Computed values

With PBEsol, we obtain for a neutral vacant gold site in TiAu2Sn (P4/mmm) (32-atom simulation cell) a density of states within about 0.4 eV of the Fermi level of 0.730 states/eV per atom.

With WC, we obtain for the (100) surface plane of RhGeO4 (Cmmm) (thickness t = 12.6 Å) a work function of 6.61 eV.

With mBEEF, we obtain for NiPdZn10 (Imm2) a density of states within about 0.4 eV of the Fermi level of 0.275 states/eV per atom.

Calculations on a sulfur dopant on a selenium site in Hf6PtSe2 (P31m) (1 out of 12) with HSE06 yield a density of states within about 0.4 eV of the Fermi level of 0.427 states/eV per atom.

With MACE-MPA-0 (machine-learned potential), we obtain for a platinum dopant on a niobium site in layered LiNbO2 (1 out of 8) a substitution energy of 4.61 eV.

Calculations on the (11-20) surface plane of Ru2CoAg (P3m1) (thickness t = 8.1 Å) with PBEsol yield a density of states within about 0.2 eV of the Fermi level of 1.119 states/eV per atom, a spin polarisation near the Fermi level of -14.67 % and a largest spin moment on one atom of 1.718 μB.

Calculations on the (010) surface plane of ordered Cd0.4Zn0.6S (Cm) (thickness t = 7.8 Å) with HISS yield an electron affinity of 3.46 eV.

With HSE06, we obtain for a tin dopant on a phosphorus site in BaThP2O8 (C2/c) (1 out of 8) a lattice constant a of 13.13 Å, a lattice constant b of 5.626 Å, a lattice constant c of 9.674 Å, a mean distance from the doped site to its 4 nearest neighbours of 1.947 Å and a change in volume per atom of 4.243 %.

Calculations on the (100) surface of CaNiSb2 (P4/nmm) (6.5 Å film) with HISS yield a work function of 3.87 eV.

With HSE12s, we obtain for the (010) surface plane of InAl4As3Sb2 (Imm2) (thickness t = 8.4 Å) an electron affinity of 4.03 eV.

With MS1, we obtain for Mn substituting for Ti in Ti2Pd2InGa (P-6m2) (1 in 12) (remark: doubtful: it includes the strain energy of another functional's geometry) a substitution energy of 0.44 eV.

With r2SCAN, we obtain for LaYTa2O8 (C2) a transverse speed of sound in a polycrystal of 2.998 km/s and an elastic Debye temperature of 423.5 K.

With SevenNet-0 (machine-learned potential), we obtain for the (11-20) surface of ZrPdSn (P63/mmc) (9.3 Å film) a surface energy of 1.24 J/m2.

With PBEsol, we obtain for an indium dopant on a gallium site in ordered Fe2Ga0.5Al2.5 (P4/mmm) (1 out of 4) a substitution energy of 0.63 eV.

With PBEsol, we obtain for Ag2BiAlS4 (Pmn21) a bulk modulus of 48 GPa.

With optB88-vdW, we obtain for Zr substituting for Ti (7-fold site) in Ti5Se4 (I4/m) (1 in 15) a density of states within about 0.4 eV of the Fermi level of 0.791 states/eV per atom.

With MS-PBEl, we obtain for N substituting for S (site 2 of 3) in Cu3SbS4 (Pmn21) (1 in 16) a density of states within about 0.4 eV of the Fermi level of 0.308 states/eV per atom.

With r2SCAN, we obtain for a neutral vacant oxygen site (site 3 of 3) in Ba3Sc2O7 (I4/mmm) (relative to the pure elements, supercell of 24 atoms) a formation energy of -0.19 eV.

With r2SCAN, we obtain for Y substituting for Sc (site 1 of 3) in Sc3In3AlN7 (R3m) (1 in 9) a substitution energy of 0.84 eV.

Calculations on Rb2LiCrI6 (P-3m1) with r2SCAN (remark: doubtful) yield an electron effective mass of 1.10 m_e.

With r2SCAN, we obtain for Mn2Ga (Fmmm) a lattice constant a of 5.286 Å, a lattice constant b of 5.280 Å, a lattice constant c of 13.40 Å, a density of 6.379 g/cm³, a mean distance to the nearest neighbour of 2.592 Å and a mean distance from Ga to its 9 nearest neighbours of 2.642 Å.

Calculations on LiAgAl2S4 (I-4) with PBEsol yield a hole mass (harmonic mean over directions) of 1.591 m_e, a shear modulus (Hill average) of 21.99 GPa, a Young's modulus (Hill average) of 58.67 GPa, an elastic constant C11 of 78.93 GPa, an elastic constant C12 of 46.53 GPa and an elastic constant C13 of 51.06 GPa.

With r²SCAN+SOC, we obtain for the (001) surface plane of BaCuSi (P213) (thickness t = 9.8 Å) a density of states within about 0.2 eV of the Fermi level of 0.567 states/eV per atom.

Calculations on YPt5Ga2 (Fmmm) with PBEsol yield a density of states within about 0.4 eV of the Fermi level of 0.253 states/eV per atom.